Calculated properties

Compound & Case & Method & Remark & Initial-state Ga 1s binding-energy shift (relative to its element's mean in the defect-free film) [eV] & Initial-state Ga 1s binding-energy shift (relative to the same atom without the defect) [eV] \\
\hline
a-InGaZnO$_{4}$ (cooling rate 3 K/ps) & Ga atom (bonded to 4 O; to 5 O without the defect; 2.05 Å from the defect) at an O vacancy holding one H (charge -1; as H on metal; the missing O was bonded to 2 Ga and 1 Zn; nearest metals Zn at 1.4 Å, Ga at 1.4 Å, Ga at 2.0 Å, Zn at 3.4 Å and Zn at 3.7 Å) & r2SCAN & not checked against measurements; a learned potential made the glass; it may ionize in a larger cell; metals trap two of the electrons, and in HSE06 such forms are almost never as stable as charge +1; without the cell's charged background, about 0.2 eV higher per unit of positive charge; with the core hole its sign may differ & 0.45 & 0.51 \\
non-crystalline Ga$_{2}$O$_{3}$ & Ga atom (bonded to 4 O and 1 H; to 5 O without the defect; 1.93 Å from the defect) at an O vacancy holding one H (charge +1; as H on metal; the missing O was bonded to 3 Ga; nearest metals Ga at 1.8 Å, Ga at 2.0 Å, Ga at 2.9 Å, Ga at 3.0 Å and Ga at 3.4 Å) & r2SCAN & not checked against measurements; a learned potential made the glass; without the cell's charged background, about 0.2 eV higher per unit of positive charge; with the core hole its sign may differ & 0.32 & 0.43 \\
amorphous In-Ga oxide (In:Ga = 1:1) & Ga atom (bonded to 5 O; 3.29 Å from the defect) at interstitial H (charge +1; as a hydroxyl; nearest metals Ga at 2.4 Å, In at 2.6 Å, Ga at 2.9 Å, In at 3.0 Å and In at 3.2 Å) & r2SCAN & not checked against measurements; a learned potential made the glass; without the cell's charged background, about 0.2 eV higher per unit of positive charge; with the core hole its sign may differ & 0.23 & 0.13 \\
amorphous indium gallium zinc oxide with an atomic ratio of In:Ga:Zn = 1:3:2 & Ga atom (bonded to 4 O; 3.56 Å from the defect) (the lower in shift of 2 such) at an O vacancy holding one H (charge -1; as H on metal; the missing O was bonded to 3 Ga; nearest metals Ga at 1.6 Å, Ga at 1.8 Å, Ga at 2.1 Å, Ga at 3.4 Å and Ga at 3.6 Å) & r2SCAN & not checked against measurements; a learned potential made the glass; metals trap two of the electrons, and in HSE06 such forms are almost never as stable as charge +1; without the cell's charged background, about 0.2 eV higher per unit of positive charge; with the core hole its sign may differ & -0.49 & -0.12 \\
amorphous indium gallium zinc oxide with an atomic ratio of In:Ga:Zn = 4:2:3 & Ga atom (bonded to 4 O; 2.83 Å from the defect) at interstitial H (charge -1; as H on metal; nearest metals Ga at 1.8 Å, In at 1.8 Å, Zn at 2.5 Å, In at 2.8 Å and Ga at 2.8 Å) & r2SCAN & not checked against measurements; a learned potential made the glass; usually not the lowest form at this charge; without the cell's charged background, about 0.2 eV higher per unit of positive charge; with the core hole its sign may differ & 0.04 & -0.04 \\
amorphous indium gallium zinc oxide with an atomic ratio of In:Ga:Zn = 2:1:1 & Ga atom (with a share of the trapped electrons; neighbours O at 1.82, 1.90 and 1.95 Å; nearest metal In at 2.71 Å; 1.67 Å from the defect) at an O vacancy (charge 0; the missing O was bonded to 1 In and 2 Ga; nearest metals In at 1.5 Å, Ga at 1.7 Å, Ga at 2.8 Å, Zn at 3.2 Å and Zn at 3.3 Å) & r2SCAN & not checked against measurements; a learned potential made the glass; with the core hole its sign may differ & 0.21 & 0.19 \\